Simulation summary

We ran GW (G0W0 from r2SCAN) on Ca2Hf2ZrO8 (C2/m) and found that its calculated band gap is 6.1 eV.